Cs3KRb2O6 [Imm2], -1.2% biaxial strain in the (001) plane by DFT-PBEsol → computed smallest direct gap 1.895 eV
orthorhombic CsPbBr$_{3}$, [001] axis strained uniaxially by +2% by DD-r²SCANH → computed smallest direct gap 4.825 eV
monoclinic S [C2/m, No. 12], at p = 2 GPa by GW (G0W0@HSE06) → computed smallest direct gap 2.034 eV
Hf2ZrVN4 [Pmmm], at 12 GPa by DFT-PBEsol → V/N 10.4 Å³ per atom